Simulation summary

When gadolinium incorporated on the gallium sublattice in GaN (gallium nitride) is calculated with HSE06, the distance from the Gd atom to its nearest neighbour, N (charge 0) is 2.16 Å and the displacement of the Gd atom from the lattice site (charge 0) is 0.03 Å.

When gadolinium incorporated on the silicon sublattice in beta-silicon nitride is calculated with HSE06 (remark: this charge state isn't settled), the distance from the Gd atom to its nearest neighbour, N (charge +1) is 2.24 Å, the displacement of the Gd atom from the lattice site (charge +1) is 2.17 Å, the distance from the Gd atom to its nearest neighbour, N (charge 0) is 2.22 Å, the displacement of the Gd atom from the lattice site (charge 0) is 2.17 Å, the distance from the Gd atom to its nearest neighbour, N (charge -1) is 2.12 Å and the displacement of the Gd atom from the lattice site (charge -1) is 0.18 Å.

When gadolinium incorporated on the silicon sublattice in Si₂CN₄ (silicon carbodiimide nitride) (space group Aea2, #41) is calculated with r2SCAN (remark: this charge state isn't settled), the distance from the Gd atom to its nearest neighbour, N (charge +3) is 2.19 Å, the displacement of the Gd atom from the lattice site (charge +3) is 2.24 Å, the distance from the Gd atom to its nearest neighbour, N (charge 0) is 2.18 Å, the displacement of the Gd atom from the lattice site (charge 0) is 0.70 Å, the distance from the Gd atom to its nearest neighbour, N (charge -1) is 2.22 Å and the displacement of the Gd atom from the lattice site (charge -1) is 0.77 Å.